Calculated properties

According to r2SCAN+rVV10, chalcopyrite BeSnP<sub>2</sub> (temperature: 300) has a lattice thermal conductivity along [001] at 300 K obtained by solving the BTE with r2SCAN force constants of 32.55 W/(m·K).
At the r2SCAN+rVV10 level, In<sub>4</sub>Se<sub>3</sub>S (No. 8) (temperature: 300) shows a lattice thermal conductivity along [001] at 300 K obtained by solving the BTE with r2SCAN force constants of 9.47 W/(m·K).
At the DFT (r2SCAN) level, Ti<sub>3</sub>GeO<sub>8</sub> (No. 10) (temperature: 300, grain: 20) shows a lattice thermal conductivity along [001] at 300 K obtained by solving the BTE with r2SCAN force constants of 4.83 W/(m·K).
According to DFT (r2SCAN), Bi<sub>3</sub>InTa<sub>4</sub>O<sub>16</sub> (No. 3) (temperature: 300) has a lattice thermal conductivity along [001] at 300 K obtained by solving the BTE with r2SCAN force constants of 2.50 W/(m·K).
According to DFT (r2SCAN), In<sub>5</sub>As<sub>3</sub>S<sub>3</sub> (No. 8) (temperature: 300) has a lattice thermal conductivity along [001] at 300 K obtained by solving the BTE with r2SCAN force constants of 7.28 W/(m·K).
At the DFT (r2SCAN) level, LaMoO4 (P21/c) (temperature: 300) shows a lattice thermal conductivity along [001] at 300 K obtained by solving the BTE with r2SCAN force constants of 3.55 W/(m·K).
At the r2SCAN+rVV10 level, CuCd<sub>2</sub>AlTe<sub>4</sub> (No. 82) (temperature: 300) shows a lattice thermal conductivity along [001] at 300 K obtained by solving the BTE with r2SCAN force constants of 4.27 W/(m·K).
At the DFT (r2SCAN) level, Al2GeSe (P-4m2) (temperature: 300) shows a lattice thermal conductivity along [001] at 300 K obtained by solving the BTE with r2SCAN force constants of 21.35 W/(m·K).